Computed values

At the optB88-vdW//rev-vdW-DF2 level, cyclo[C(CH2)CHCHCHCHCH] adsorbed on Mo(110) precovered with 9.1 O per nm² (1.75 nm² surface supercell) (remark: the same calculation in rev-vdW-DF2 missed its lab check on clean surfaces; the clean surface's cell may differ in width) shows a change in adsorption energy from the clean surface (positive if weaker) of 1.31 eV.
According to rev-vdW-DF2, SiH3I adsorbed on Ru/Si-terminated CsCl-type RuSi(110) (remark: this method missed its lab check; a pose with a barely broken bond is lower; some starts fell apart, so it may be short-lived) has an adsorption energy (negative if bound) of -1.77 eV and a formation energy (against SiH4(g), HI(g) and H2(g)) of -2.42 eV.
At the r2SCAN+rVV10 level, fluorinated wurtzite ZnO(10-10), with 11.9 F per nm² (remark: the surface is metastable, as it has a lower form; a thin slab's edges, which may be those of its other face) shows a valence band maximum relative to the vacuum level of -7.93 eV and a conduction band minimum relative to the vacuum level of -6.15 eV.
At the LAK on r2SCAN geometries level, an O atom (bonded to 4 In at 2.10 to 2.31 Å) (the higher in coupling of 2 such) in a-InGaO (In:Ga = 3:1) (no defects, quench #4) (remark: such values missed their lab check; a learned potential made the glass) shows a quadrupole coupling C_Q of ¹⁷O of -1.81 MHz.
At the r2SCAN level, wurtzite Al₀.₈₃Sc₀.₁₇N doped with 16.7% Lu on the cation sites (stress-free, Al₃₂Sc₈Lu₈N₄₈ SQS supercell, one configuration, monodomain) (remark: the same calculation in r2SCAN+rVV10 missed its lab check) shows a piezoelectric constant d33 of 17.3 pm/V, a piezoelectric constant d31 of -6.7 pm/V, a piezoelectric constant d15 of -2.8 pm/V and a piezoelectric constant d33,f of a clamped film (along c) of 9.77 pm/V.
According to one-shot HSE06 on r2SCAN+rVV10 orbitals and geometries, an unsupported 8-cation-layer (101) slab cleaved from ferroelectric o-ZrO₂ (Pca21) (polar along c, 1 O removed from each face per 37 Å² cell and 2 F added per O removed, polarity labels refer to the as-cut slab) (remark: not checked against measurements) has an energy of the crystal that it was cut from relative to the bulk monoclinic (P21/c) phase of 62.4 meV per cation.
At the HSE06 on r2SCAN+rVV10 geometries level, polar orthorhombic (Pca21) ZrO2 with Y on 6.25% of the cation sites and Nb on 6.25% of the cation sites ((001) film at 0% biaxial strain, one quasi-random Zr28Y2Nb2O64 cell) (remark: not checked against measurements) shows a theoretical band gap (counting any defect levels) of 4.69 eV.
According to RPBE//rev-vdW-DF2, monatomic oxygen adsorbed on the (100) facet of CoSi terminated by both Co and Si after adsorption of 13.7 silicon atoms per square nanometer (1.17 nm² surface supercell) (remark: the same calculation in rev-vdW-DF2 missed its lab check on clean surfaces) has a formation energy (against H2O(g) and H2(g)) of -1.15 eV and a change in adsorption energy from the clean surface (positive if weaker) of -1.11 eV.
According to HSE06 on r2SCAN+rVV10 geometries, scandium replacing aluminum paired with oxygen replacing nitrogen at the 180-degree domain wall on (11-20) in wurtzite AlN (armchair IDB, pair at (0.333, 0.667, 0) and (0.333, 0.667, -0.5) of nonpolar parent cell, total charge +1, DW area 107 Å²/pair, moving DW kept flat) (remark: not checked against measurements; uncorrected for its images' field, which can attract the wall) has a barrier for the wall to step through the defect (easier direction) of 1.678 eV, a barrier for the wall to step through the defect (harder direction) of 1.829 eV, a highest overall climb for the wall to pass the defect (easier direction) of 2.159 eV and a highest overall climb for the wall to pass the defect (harder direction) of 2.397 eV.
According to ωB97M-V/SMD//B3LYP-D4, the aqueous reaction ZrF₃-NHZr(OH)₃ + F⁻ (Zr–N cleavage, cluster model of an oxidized Zr nitride surface) (3 additional explicit water molecules, 1 M etchant, pathway in which the metal first binds the incoming group) (remark: this method missed its lab check; the metal has fewer neighbors than in many solids, so may react far more easily than its film; the metal may hold too few waters; ωB97M-V's barriers on metals are below measured ones; forms with a further bridge, which can be much lower, were left out) has a gas-phase electronic part of the Gibbs energy barrier at 25 °C of 76.4 kJ/mol, a continuum solvation part of the Gibbs energy barrier at 25 °C of -3.8 kJ/mol, a zero-point part of the Gibbs energy barrier at 25 °C of 4.4 kJ/mol, a thermal enthalpy part of the Gibbs energy barrier at 25 °C of -6.1 kJ/mol and an entropic (-TΔS) part of the Gibbs energy barrier at 25 °C of 13.0 kJ/mol.
According to transition-state theory on r2SCAN+rVV10, the reaction C3H8(g) → CH(CH3)2* + H* (dissociative adsorption; CH(CH3)2 goes to the Si atom and H to the C atom) at an atom of a step's edge and a top atom bonded to it (bare C and bare Si) on otherwise H-covered 4H-SiC(0001) with bilayer steps (2.62 nm² cell) (remark: this method missed its lab check on barriers) has a log10 of the rate constant of crossing the barrier in s⁻¹ (from the adsorbed state, 1100 °C) of 9.1 and a log10 of the rate constant of crossing the barrier in s⁻¹ (from the adsorbed state, 1350 °C) of 9.8.
According to HSE06 on r2SCAN geometries, an In atom (neighbours O at 2.08, 2.12, 2.16, 2.16 and 2.22 Å; nearest metal Ga at 2.89 Å; 4.59 Å from the defect) at an O vacancy (charge +1; the missing O was bonded to 1 In and 2 Zn; nearest metals Zn at 2.0 Å, In at 2.2 Å, Zn at 2.9 Å, Ga at 3.1 Å and Ga at 3.3 Å) in low-density a-InGaZnO₄ model with ρ = 5.24 g·cm⁻³ (remark: not checked against measurements; a learned potential made the glass; it may ionize in a larger cell; this method's Ga and In couplings were 30 to 70% too small in two measured radicals; the isotropic part lacks core polarization; this form is never the stable one in HSE06) has an isotropic ¹¹⁵In hyperfine coupling of 566 MHz, a principal ¹¹⁵In hyperfine value (smallest in size) of 562 MHz, a principal ¹¹⁵In hyperfine value (middle in size) of 562 MHz and a principal ¹¹⁵In hyperfine value (largest in size) of 576 MHz.
At the ωB97M-V//r2SCAN+rVV10 level, the reaction Ru(tmm)(CO)3 → Ru(tmm)(CO)2* + CO (Ru(tmm)(CO)3 = tricarbonyl(trimethylenemethane)ruthenium) at a full inhibitor layer of butanoic acid (bound by nPrCOOH + OH* → C4H7O2* + H2O; 0.7 per nm²) on methylated a-SiO₂ slab modeling SiOCH, bearing 2.8 Si-CH₃ groups and 1.4 OH groups per nm² (1.45 nm² surface unit cell) (remark: not checked against measurements; an unconfirmed saddle; one patch of a glass that a learned potential made; the slab may have a lower form) shows a transition-state energy (relative to the separated reactants) of 0.98 eV, an activation barrier (from the adsorbed state) of 1.58 eV and a shift of the transition-state energy by the inhibitor (inhibited less uninhibited surface, each at its best site) of -0.13 eV.
According to LDA, rutile-type TiO₂ with 1 substitutional Ca on the Ti sublattice and 1 vacancy on the O sublattice per 8-formula-unit cell (Cm symmetry, lowest in energy of the configurations tested, zero-stress cell, axes as in ideal rutile (a ≤ b), single domain at constant strain and 0 K) (remark: the same calculation in r2SCAN+rVV10 missed its lab check; undoped rutile TiO2 comes out much too soft) has a permittivity between fields of ±1 MV/cm (along c) of 34.3, a polarization induced by 1 MV/cm (along c, in the stiffer sense) of 2.94 μC/cm², an energy density stored at 1 MV/cm (along c, in the stiffer sense) of 1.47 J/cm³, a polarization induced by 1 MV/cm (along c, in the softer sense) of 2.95 μC/cm² and an energy density stored at 1 MV/cm (along c, in the softer sense) of 1.48 J/cm³.
At the PBEsol level, the Σ27 (115)[1-10] symmetric tilt grain boundary in CsCl-type IrAl (remark: not checked against measurements) shows a work of separation of 4.01 J/m².
At the PBE0-D3(BJ)//ωB97X-D3(BJ) level, the reaction WClBr₂(g) + e⁻ → WBr₂(g) + Cl⁻(g) (remark: not checked against measurements) shows a thermochemical threshold energy at 0 K of 0.90 eV.
At the harmonic transition-state theory on rev-vdW-DF2 level, the reaction Al(CH₃)₃F* → Al(CH₃)₂F* + CH₃* on Al-terminated γ-TiAl(110) (remark: this method missed its lab check on barriers) shows a log10 of the forward rate constant in s⁻¹ (200 °C) of 10.1, a log10 of the forward rate constant in s⁻¹ (300 °C) of 10.4, a log10 of the forward rate constant in s⁻¹ (400 °C) of 10.6 and a log10 of the backward rate constant in s⁻¹ (300 °C, per site at unit coverages) of 7.8.
According to HSE06 on r2SCAN+rVV10 geometries, a free-standing (001) film of 6 cation layers cut from monoclinic (P21/c) HfO2 (with 1 HCl taken up on each face per 26 Å² cell) (remark: not checked against measurements) has a surface energy (mean of both faces, relative to the crystal and free HCl at 0 K) of 0.46 J/m2, an energy relative to the bulk monoclinic (P21/c) phase and free HCl at 0 K of 125.8 meV per cation and an energy change from the bare film (per HCl taken up, negative if favorable) of -1.898 eV.
According to HSE06 on r2SCAN geometries, an In atom (bonded to 6 O; 2.55 Å from the defect) at an O vacancy holding two H (charge +2; as one H on metal and a hydroxyl; the missing O was bonded to 3 In; nearest metals In at 1.8 Å, In at 2.5 Å, In at 2.7 Å, Zn at 3.3 Å and In at 3.5 Å) in amorphous indium gallium zinc oxide with an atomic ratio of In:Ga:Zn = 3:1:1 (remark: such values missed their lab check, which had only other elements; a learned potential made the glass) has a quadrupole coupling C_Q of ¹¹⁵In of 100 MHz.
At the binary-encounter-Bethe (BEB) theory on Hartree-Fock orbitals with an ωB97M-V threshold level, gaseous GeEt2 (name: diethylgermanium) (remark: not checked against measurements) shows a total electron-impact ionization cross section at 8 eV of 0.00566 Å², a total electron-impact ionization cross section at 10 eV of 0.649 Å², a total electron-impact ionization cross section at 12 eV of 1.46 Å², a total electron-impact ionization cross section at 15 eV of 2.97 Å², a total electron-impact ionization cross section at 20 eV of 6.41 Å² and a total electron-impact ionization cross section at 30 eV of 11.2 Å².
According to transition-state theory on rev-vdW-DF2//r2SCAN+rVV10, the reaction Hf(OtBu)4 → C16H35HfO4* + H* (by C-H scission; Hf(OtBu)4 = tetrakis(tert-butoxo)hafnium) at a full inhibitor layer of ethanol (bound by EtOH → C2H5O* + ½ H2; 4.7 per nm²) on clean Cu(111) (1.48 nm² slab cell, gas phase at 10 Pa) (remark: not checked against measurements; an unconfirmed saddle; the inhibitors move aside, over an unknown barrier; with estimated vibrations) has a Arrhenius activation energy of the reaction from the adsorbed state (250 °C) of 1.64 eV, a log10 of the rate constant of the reaction from the adsorbed state in s⁻¹ (250 °C) of -4.2, a log10 of the reverse rate constant in s⁻¹ (250 °C) of 8.9 and a log10 of the reaction probability per collision (250 °C) of -19.1.
At the r2SCAN level, cubic TiN [Fm-3m, cubic] (stretched equally in all directions within (110), thickness unconstrained) (remark: run without spin, though a magnetic state lies lower at the highest stress; past the first instability in r2SCAN) shows a mean in-plane true stress (at 22% biaxial strain) of 61.0 GPa, a mean in-plane true stress (at 24% biaxial strain) of 61.2 GPa, a mean in-plane true stress (at 26% biaxial strain) of 60.7 GPa and a mean in-plane true stress (at 28% biaxial strain) of 59.6 GPa.
At the optB88-vdW//rev-vdW-DF2 level, the reaction Rh(EtCp)(cod)* → Rh(cyclo[C(CHCH3)CHCHCHCH])(cod)* + H* on Rh(111) precovered with 1.3 (EtCp) per nm² (1.57 nm² cell, cod: 1,5-cyclooctadiene) (remark: the same calculation in rev-vdW-DF2 missed its lab check on clean surfaces' barriers; any barrier to entering the layer is left out) shows an energy of the transition state relative to the gas-phase reactant of -0.89 eV.
According to r2SCAN+rVV10, brookite TiO₂ alloyed with Sn on the Ti sublattice (4 Sn per 8 formula units) (a single unstressed quasi-random cell) (remark: this method missed its lab check; these methods wrongly put other TiO2 phases below rutile; the brookite cell's phonons weren't tested) has an energy relative to the rutile phase of 83.3 meV per formula unit.
According to r2SCAN+rVV10, 1T-ZrSe₂ (monolayer, free-standing), defect: Zr adatom (remark: depends on the cell's size; not checked against measurements) has a formation energy when neutral (from hcp Zr) of 0.68 eV, a formation energy when neutral (Zr-rich) of 0.68 eV and a formation energy when neutral (Se-rich) of 5.17 eV.
According to harmonic transition-state theory on optB88-vdW//rev-vdW-DF2, the reaction Ru(acac)3* + O* → Ru(CH3C(O)CHC(CH2)O)(acac)2* + OH* on Ru(10-11) (acac: acetylacetonate) (remark: the same calculation in rev-vdW-DF2 missed its lab check on barriers; close to its periodic image, so may depend on the cell's size; the barrier may be too low, as DFT didn't follow the whole path) has a log10 of the forward rate constant in s⁻¹ (200 °C, per site at unit coverages) of 3.9, a log10 of the forward rate constant in s⁻¹ (300 °C, per site at unit coverages) of 5.4, a log10 of the forward rate constant in s⁻¹ (400 °C, per site at unit coverages) of 6.6 and a log10 of the backward rate constant in s⁻¹ (300 °C, per site at unit coverages) of 4.7.
At the HSE06-D3(BJ)//r2SCAN+rVV10 with a ωB97M-V cluster correction level, the etch step (*Si)SiHCl2 → *SiH + SiCl2(g) (SiCl2 leaving) on Si(111) surface with each topmost Si atom bonded to one H atom (1.15 nm² supercell) (remark: r2SCAN+rVV10 missed its lab check on desorption) shows a reaction energy (to the separated products) of 1.84 eV and a desorption energy of the gaseous product of 0.39 eV.
At the scalar-relativistic PBE0 level, a pair of neutral Al and P atoms in vacuum (most stable electronic state found, E = 0 for the dissociated atoms) (remark: not checked against measurements) shows an interaction energy (1.5 Å apart) of 5.586 eV, an interaction energy (1.6 Å apart) of 2.660 eV, an interaction energy (1.8 Å apart) of -0.430 eV and an interaction energy (2 Å apart) of -1.953 eV.
At the B2GP-PLYP-D3(BJ)//ωB97X-D3(BJ) level, the gas-phase dissociation Li(Me-amd) → Li + Me-amd (Me-amd: N,N'-dimethylacetamidinato) (remark: not checked against measurements) shows a bond dissociation energy at 0 K of 3.84 eV.
At the PBEsol + Boltzmann transport with a constant mean free path level, tetragonal ScAu₂ [I4/mmm, tetragonal] (structure optimized with r2SCAN) (remark: not checked against measurements) shows a transverse orbital magnetoresistance Δρ/ρ (averaged over three axes, with field times mean free path at 100 T nm) of 0.41 %, a transverse orbital magnetoresistance Δρ/ρ (averaged over three axes, with field times mean free path at 1000 T nm) of 18 %, a longitudinal orbital magnetoresistance Δρ/ρ (averaged over three axes, with field times mean free path at 100 T nm) of 0.23 % and a longitudinal orbital magnetoresistance Δρ/ρ (averaged over three axes, with field times mean free path at 1000 T nm) of 9.9 %.
At the LDA level, a parallel bilayer of WS2 on MoS2 in AbA CaC stacking (sites lettered from the bottom, anions in capitals, strained to a common lattice, in an applied vertical field D/ε0, positive upward, atoms held fixed) (remark: not checked against measurements) shows an out-of-plane electronic polarizability per area over ε0 (slope of the potential step against the field) of 10.34 Å.
At the r2SCAN level, an O atom (bonded to 1 In, 1 Ga and 1 Zn; 2.83 Å from the defect) at interstitial H (charge +1; as a hydroxyl; nearest metals Zn at 2.5 Å, Zn at 2.5 Å, In at 2.7 Å, Zn at 2.7 Å and In at 3.0 Å) in amorphous indium gallium zinc oxide with an atomic ratio of In:Ga:Zn = 2:1:3 (remark: not checked against measurements; a learned potential made the glass; without the cell's charged background, about 0.2 eV higher per unit of positive charge; with the core hole its sign may differ) shows an initial-state O 1s binding-energy shift (relative to its element's mean in the defect-free film) of 0.11 eV and an initial-state O 1s binding-energy shift (relative to the same atom without the defect) of -0.08 eV.